DFT results

r²SCAN+rVV10 predicts that orthorhombic NO4Zr [Pmmn, no. 59] has a theoretical density of 3.34 g cm⁻³, an E_hull (compound itself excluded from the hull) of 262 meV per atom and an E_coh of 5.46 eV atom⁻¹. DFT-r2SCAN gives tetragonal Cr3Ge2Tb3Te2 [P4mm, no. 99] a V/N of 23.0 Å³ per atom. r²SCAN+U gives triclinic CoMn2O6W [P-1, no. 2] a V/N of 11.6 Å³ per atom. DFT-r2SCAN predicts that hexagonal InS2Sc(0001) surface [P63/mmc, no. 194] has an ionization potential (IP) of 4.72 eV.